Simulation summary

With B3LYP-D4/C-PCM, we obtain for silicon cluster SiH(SiH3)(OH)-SiH3, first transition state of aqueous Si-Si bond oxidation by H2SO5 (3 further explicit waters, etchant at 1 mol/L, its parts already together, multistep oxidation; at this point: Si-O forms and H transfer) a Si–Si_LG distance (LG: leaving group) of 2.347 Å, an unsigned wavenumber of the imaginary mode of 292 cm-1, an incipient Si–O bond length of 2.134 Å and an attack angle relative to the bond to the leaving group of 88 deg.

Calculations on the second intermediate in the aqueous cleavage of the Si-Si bond of Si(OH)3-Si(SiH3)3 (a cluster model of silicon) by OH⁻ (3 further explicit waters, etchant at 1 mol/L, associative path; at this point: with the bond broken and a new group on the center) with B3LYP-D4/C-PCM yield a Si–Si_LG distance (LG: leaving group) of 4.031 Å.